Simulation summary

C₅H₄N₂O₃S₂ in P-1, triclinic by r2SCAN+D3(BJ)-ATM → electron effective mass m* 2.37 m_e
InAuPd in I4mm, tetragonal, -2.25% axial strain in the [001] direction by PET-OMAD-S (machine-learned potential) → strain energy 1.419 meV atom⁻¹, stress along the uniaxial loading direction (positive for tension) -1.285 GPa